Calculated properties

compound, system, method, result
Si(CH3)2 adsorbed on Al/Cu-terminated η2-CuAl(001) (axes b < c < a), -, rev-vdW-DF2, net Bader charge on the adsorbate -0.88 e; work function change on adsorption (one adsorbate per 1.23 nm²) 0.07 eV; highest harmonic wavenumber of the adsorbate 2997 cm-1
the second transition state in the aqueous cleavage of the Ge-O bond of GeH(GeH3)2-OH (a cluster model of germanium) by F⁻, "3 further explicit waters, etchant at 1 mol/L, associative path; at this point: Ge-O breaks and 2 H transfers", B3LYP-D4/C-PCM, Ge-O distance (bond to the leaving group) 2.556 Å; magnitude of the imaginary frequency 821 cm-1